Calculated properties

## As1 B2 N1 (space group P-4m2, #115)
r²SCAN+rVV10 results
cell volume per atom: 9 A^3/atom